First-principles data

## half-Heusler SnCoTa in F4̄3m, No. 216, element: Sn
PBEsol, harmonic results
lowest optical phonon at Γ (negative if imaginary) by PBEsol: 185 cm⁻¹
highest phonon at Γ without the LO shift by PBEsol: 263 cm⁻¹
lowest phonon among the waves that double the cell (negative if imaginary) by PBEsol: 95 cm⁻¹
most imaginary phonon (negative, or 0 if there is none) by PBEsol: 0 cm⁻¹
top of the phonon spectrum by PBEsol: 314 cm⁻¹
mean phonon frequency by PBEsol: 185 cm⁻¹

## osmium beryllium germanide OsBeGe in I4mm, No. 107, element: Ge
PBEsol, harmonic results
lowest optical phonon at Γ (negative if imaginary) by PBEsol: 180 cm⁻¹
highest phonon at Γ without the LO shift by PBEsol: 482 cm⁻¹
lowest phonon among the waves that double the cell (negative if imaginary) by PBEsol: 119 cm⁻¹
most imaginary phonon (negative, or 0 if there is none) by PBEsol: 0 cm⁻¹
top of the phonon spectrum by PBEsol: 503 cm⁻¹
mean phonon frequency by PBEsol: 269 cm⁻¹

## YAu2Si2 in I4/mmm, element: Au
PBEsol, harmonic results
lowest optical phonon at Γ (negative if imaginary) by PBEsol: 55 cm⁻¹
highest phonon at Γ without the LO shift by PBEsol: 487 cm⁻¹
lowest phonon among the waves that double the cell (negative if imaginary) by PBEsol: 46 cm⁻¹
most imaginary phonon (negative, or 0 if there is none) by PBEsol: 0 cm⁻¹
top of the phonon spectrum by PBEsol: 487 cm⁻¹
mean phonon frequency by PBEsol: 172 cm⁻¹

## caustic soda (NaOH) in R3m, No. 160
PBEsol, harmonic results
lowest optical phonon at Γ (negative if imaginary) by PBEsol: 214 cm⁻¹
highest phonon at Γ without the LO shift by PBEsol: 3630 cm⁻¹
lowest phonon among the waves that double the cell (negative if imaginary) by PBEsol: 53 cm⁻¹
most imaginary phonon (negative, or 0 if there is none) by PBEsol: 0 cm⁻¹
top of the phonon spectrum by PBEsol: 3649 cm⁻¹
mean phonon frequency by PBEsol: 672 cm⁻¹